Simulation summary

When tetragonal MgInAlSe₄ (I-4) is calculated with hybrid DFT (HSE06), the high-frequency dielectric constant ε∞ is 5.31, the refractive index n is 2.31, the n_max − n_min is 0.034, the below-bandgap Fresnel reflectance is 0.156 and the electronic polarizability is 26.5 Å³ per formula unit.